First-principles data

optB88-vdW run on tetragonal GaAlY4Ca2O2 (I4/mmm) (remark: doubtful: it includes the strain energy of another functional's geometry) finished: energy of mixing from CaY2AlO and CaY2GaO in the P4/mmm structure = 0.113 meV/atom